DFT results

According to r2SCAN+rVV10, the (20-1) surface of CuCd2InSe4 [Cm] has an E_surf of 0.5 J/m².

At the r²SCAN level, the (001) surface of Lu2RuAl4Ge2 [I4/mmm] shows an E_surf of 1.0 J/m².

According to r²SCAN, the (11-20) surface of Cu5S4 [P3m1] (remark: perhaps lowered by a distortion) has an E_surf of 0.4 J/m².

According to r²SCAN, the (211) surface of MgBeSn2P4 [I-4] has an E_surf of 0.9 J/m².